Computed values

When the (11-20) strontium hexafluorotitanate surface in R-3m (film 7.2 angstroms in thickness) is calculated with HISS, the ionization potential is 12.05 eV.

When the (100) Cu2ZrS3 surface in C2/m (film 9.1 angstroms in thickness) is calculated with HISS, the ionization potential is 6.04 eV.

When a freestanding sheet of ordered W0.4Mo0.6SSe in Cm (N = 2 layers) is calculated with optB88-vdW (remark: doubtful), the ionization potential is 5.49 eV.

When the (100) PbSn2Te3 surface in Immm (film 9.0 angstroms in thickness) is calculated with HSEsol+SOC, the ionization potential is 4.76 eV.

We ran r2SCAN+rVV10 on a freestanding sheet of InPbClI2 in Cmcm (number of layers: 1) and found that its ionization potential is 5.76 eV.

When the (11-20) ordered In0.8Ga0.2As0.6Sb0.4 surface in R3m (film 8.7 angstroms in thickness) is calculated with r2SCAN, the ionization potential is 4.97 eV.

When the (11-20) surface of Pb2CdSnTe4 in R3m (6.7 Å film) is calculated with PBEsol, the ionization potential is 4.63 eV.

We ran WC on the (11-20) surface of InSbTe2 in R3m (4.3 Å film) and found that its ionization potential is 4.63 eV.